Computed values

Compound	Symmetry	System	Method	Distance from the Zr atom to its nearest neighbour, P (charge +1) [Å]	Displacement of the Zr atom from the lattice site (charge +1) [Å]	Distance from the Zr atom to its nearest neighbour, P (charge 0) [Å]	Displacement of the Zr atom from the lattice site (charge 0) [Å]
cubic InAl3P4	P-43m, #215	Zr incorporated on the Al sublattice (ZrAl), chemically ordered alloy	r2SCAN	2.53	0.02	2.54	0.01
GaAl3P4	P-43m	Zr on Ga's site, an ordered alloy	DD-RSH-CAM	2.51	0.02	2.53	0.01